Calculated properties

| formula | symmetry | method | computed bandgap energy [eV] |
|---|---|---|---|
| tetragonal Cd2Be3Se5 | I-4m2 | HSE12s | 2.8 |